DFT results

crystal; system; theory; shortest bond length from In to the ligand's ring N [Å]; longest bond length from In to the ligand's ring N [Å]; bond length R(In–OH) [Å]; shortest bond distance between indium and an aqua ligand [Å]; greatest indium–oxygen bond length to an aqua ligand [Å]
[In(CH2N5)2(OH)(H2O)3] in water; "distorted octahedral, singlet, ligand bound by 2 ring N; ligand, in any protonation state: 5-aminotetrazolate"; B3LYP-D4/C-PCM with no outer waters; 2.191; 2.220; 2.077; 2.284; 2.335